Calculated properties

Ta solute at the (101̄3)[12̄10] STGB in hcp Ru, replacing Ru, 2.25 solute atoms per nm² / r2SCAN / closest Ta-Ru approach: 2.70 Å / Bader charge on the tantalum solute: 1.42 e / expansion normal to the boundary relative to the clean boundary: 0.05 Å
Ta substituting for Al at the Σ5 (310)[001] symmetric tilt grain boundary in CsCl-type RuAl, 3.55 solute atoms per nm² / r2SCAN (remark: the solute's site lies off the boundary plane) / closest Ta-Ru approach: 2.59 Å / closest Ta-Al approach: 2.88 Å / shortest tantalum-tantalum distance: 2.98 Å / Bader charge on the tantalum solute: 1.40 e / expansion normal to the boundary relative to the clean boundary: 0.13 Å